{"compound": "non-crystalline Ga2O3", "system": "O atom (bonded to 3 Ga; 3.73 Å from the defect) at an O vacancy holding two H (charge +2; as one H on metal and a hydroxyl; the missing O was bonded to 3 Ga; nearest metals Ga at 1.8 Å, Ga at 1.8 Å, Ga at 2.6 Å, Ga at 3.1 Å and Ga at 3.5 Å)", "method": "r2SCAN meta-GGA", "remark": "not checked against measurements; a learned potential made the glass; without the cell's charged background, about 0.2 eV higher per unit of positive charge; with the core hole its sign may differ", "initial-state chemical shift of the O 1s binding energy from its mean in the defect-free film [eV]": -0.27, "ΔE_B(O 1s, initial state) with respect to the same site in the defect-free cell [eV]": 0.06}
{"compound": "amorphous In-Ga oxide (In:Ga = 3:1)", "system": "O atom (bonded to 2 In and 1 Ga; 3.98 Å from the defect) at an O vacancy (charge 0; the missing O was bonded to 1 In and 2 Ga; nearest metals Ga at 2.0 Å, In at 2.0 Å, Ga at 2.7 Å, Ga at 3.2 Å and In at 3.5 Å)", "method": "r2SCAN meta-GGA", "remark": "not checked against measurements; a learned potential made the glass; with the core hole its sign may differ", "initial-state chemical shift of the O 1s binding energy from its mean in the defect-free film [eV]": -0.38, "ΔE_B(O 1s, initial state) with respect to the same site in the defect-free cell [eV]": -0.07}
{"compound": "a-InGaZnO4 obtained at a quenching rate of 3 K ps⁻¹", "system": "O atom (bonded to 1 In, 1 Ga and 1 Zn; 3.17 Å from the defect) at an O vacancy holding one H (charge +1; as H on metal; the missing O was bonded to 2 In, 1 Ga and 1 Zn; nearest metals In at 2.1 Å, Zn at 2.2 Å, Ga at 2.2 Å, In at 2.8 Å and Ga at 3.3 Å)", "method": "r2SCAN meta-GGA", "remark": "not checked against measurements; a learned potential made the glass; includes a lasting rearrangement of the glass; without the cell's charged background, about 0.2 eV higher per unit of positive charge; with the core hole its sign may differ", "initial-state chemical shift of the O 1s binding energy from its mean in the defect-free film [eV]": 0.17, "ΔE_B(O 1s, initial state) with respect to the same site in the defect-free cell [eV]": -0.14}
{"compound": "In-Ga-Zn oxide (amorphous, 4:2:3 metal atomic ratio)", "system": "O atom (bonded to 3 In and 1 Ga; 2.91 Å from the defect) at an O vacancy (charge +2; the missing O was bonded to 2 In, 1 Ga and 1 Zn; nearest metals Zn at 1.8 Å, Ga at 2.5 Å, In at 2.6 Å, In at 2.7 Å and Zn at 3.5 Å)", "method": "r2SCAN meta-GGA", "remark": "not checked against measurements; a learned potential made the glass; the structure isn't a minimum in HSE06; without the cell's charged background, about 0.2 eV higher per unit of positive charge; with the core hole its sign may differ", "initial-state chemical shift of the O 1s binding energy from its mean in the defect-free film [eV]": -0.03, "ΔE_B(O 1s, initial state) with respect to the same site in the defect-free cell [eV]": -0.41}
{"compound": "amorphous In-Zn oxide (In:Zn = 1:2)", "system": "O atom (neighbours In at 2.07 Å (which has 5 O), In at 2.16 Å (6 O), In at 2.19 Å (5 O), In at 2.24 Å (5 O); 2.63 Å from the defect) at interstitial H (charge -1; as H on metal; nearest metals In at 1.9 Å, In at 1.9 Å, In at 3.1 Å, Zn at 3.1 Å and Zn at 3.2 Å)", "method": "r2SCAN meta-GGA", "remark": "not checked against measurements; a learned potential made the glass; usually not the lowest form at this charge; without the cell's charged background, about 0.2 eV higher per unit of positive charge; with the core hole its sign may differ", "initial-state chemical shift of the O 1s binding energy from its mean in the defect-free film [eV]": -0.08, "ΔE_B(O 1s, initial state) with respect to the same site in the defect-free cell [eV]": -0.51}
{"compound": "amorphous Ga-Zn oxide (Ga:Zn = 1:2)", "system": "O atom (bonded to 4 Zn; 3.39 Å from the defect) at an O vacancy (charge 0; the missing O was bonded to 1 Ga and 2 Zn; nearest metals Ga at 1.5 Å, Zn at 1.6 Å, Zn at 2.0 Å, Ga at 3.1 Å and Zn at 3.6 Å)", "method": "r2SCAN meta-GGA", "remark": "not checked against measurements; a learned potential made the glass; with the core hole its sign may differ", "initial-state chemical shift of the O 1s binding energy from its mean in the defect-free film [eV]": -0.29, "ΔE_B(O 1s, initial state) with respect to the same site in the defect-free cell [eV]": 0.15}
{"compound": "amorphous In-Ga-Zn oxide (In:Ga:Zn = 5:1:3)", "system": "O atom (bonded to 4 In; 3.46 Å from the defect) at interstitial H (charge -1; as a hydroxyl; nearest metals Zn at 2.4 Å, Zn at 2.4 Å, In at 2.7 Å, In at 2.7 Å and Ga at 2.7 Å)", "method": "r2SCAN meta-GGA", "remark": "not checked against measurements; a learned potential made the glass; it may ionize in a larger cell; metals trap two of the electrons, and in HSE06 such forms are almost never as stable as charge +1; without the cell's charged background, about 0.2 eV higher per unit of positive charge; with the core hole its sign may differ", "initial-state chemical shift of the O 1s binding energy from its mean in the defect-free film [eV]": 0.06, "ΔE_B(O 1s, initial state) with respect to the same site in the defect-free cell [eV]": 0.22}
{"compound": "gallium zinc oxide (amorphous, 5 Ga per 1 Zn)", "system": "O atom (bonded to 2 Ga; 3.75 Å from the defect) at interstitial H (charge +1; as a hydroxyl; nearest metals Ga at 2.5 Å, Zn at 2.6 Å, Ga at 2.8 Å, Ga at 3.4 Å and Zn at 3.5 Å)", "method": "r2SCAN meta-GGA", "remark": "not checked against measurements; a learned potential made the glass; includes a lasting rearrangement of the glass; without the cell's charged background, about 0.2 eV higher per unit of positive charge; with the core hole its sign may differ", "initial-state chemical shift of the O 1s binding energy from its mean in the defect-free film [eV]": -0.69, "ΔE_B(O 1s, initial state) with respect to the same site in the defect-free cell [eV]": -0.03}
{"compound": "indium gallium oxide (amorphous, 1 In per 5 Ga)", "system": "O atom (bonded to 3 Ga; 3.63 Å from the defect) at interstitial H (charge -1; as a hydroxyl; nearest metals Ga at 2.6 Å, Ga at 2.6 Å, Ga at 2.7 Å, Ga at 2.8 Å and Ga at 2.8 Å)", "method": "r2SCAN meta-GGA", "remark": "not checked against measurements; a learned potential made the glass; metals trap two of the electrons, and in HSE06 such forms are almost never as stable as charge +1; includes a lasting rearrangement of the glass; without the cell's charged background, about 0.2 eV higher per unit of positive charge; with the core hole its sign may differ", "initial-state chemical shift of the O 1s binding energy from its mean in the defect-free film [eV]": 0.58, "ΔE_B(O 1s, initial state) with respect to the same site in the defect-free cell [eV]": -0.16}
{"compound": "indium zinc oxide (amorphous, 1 In per 1 Zn)", "system": "O atom (bonded to 1 In and 3 Zn; 2.59 Å from the defect) at an O vacancy holding one H (charge +1; as H on metal; the missing O was bonded to 1 In and 3 Zn; nearest metals Zn at 1.7 Å, In at 2.2 Å, Zn at 2.4 Å, Zn at 2.5 Å and In at 3.3 Å)", "method": "r2SCAN meta-GGA", "remark": "not checked against measurements; a learned potential made the glass; without the cell's charged background, about 0.2 eV higher per unit of positive charge; with the core hole its sign may differ", "initial-state chemical shift of the O 1s binding energy from its mean in the defect-free film [eV]": -0.14, "ΔE_B(O 1s, initial state) with respect to the same site in the defect-free cell [eV]": 0.25}
{"compound": "In-Ga-Zn oxide (amorphous, 3:1:2 metal atomic ratio)", "system": "O atom (bonded to 3 In; 2.10 Å from the defect) at an O vacancy (charge +2; the missing O was bonded to 3 In and 1 Zn; nearest metals In at 2.4 Å, In at 2.4 Å, In at 2.4 Å, Zn at 2.9 Å and In at 3.2 Å)", "method": "r2SCAN meta-GGA", "remark": "not checked against measurements; a learned potential made the glass; without the cell's charged background, about 0.2 eV higher per unit of positive charge; with the core hole its sign may differ", "initial-state chemical shift of the O 1s binding energy from its mean in the defect-free film [eV]": -0.09, "ΔE_B(O 1s, initial state) with respect to the same site in the defect-free cell [eV]": 0.17}
{"compound": "indium zinc oxide (amorphous, 1 In per 5 Zn)", "system": "O atom (bonded to 1 In and 3 Zn; 3.87 Å from the defect) at an O vacancy (charge +2; the missing O was bonded to 4 Zn; nearest metals Zn at 1.9 Å, Zn at 2.3 Å, Zn at 2.3 Å, Zn at 2.6 Å and Zn at 3.1 Å)", "method": "r2SCAN meta-GGA", "remark": "not checked against measurements; a learned potential made the glass; without the cell's charged background, about 0.2 eV higher per unit of positive charge; with the core hole its sign may differ", "initial-state chemical shift of the O 1s binding energy from its mean in the defect-free film [eV]": -0.42, "ΔE_B(O 1s, initial state) with respect to the same site in the defect-free cell [eV]": -0.23}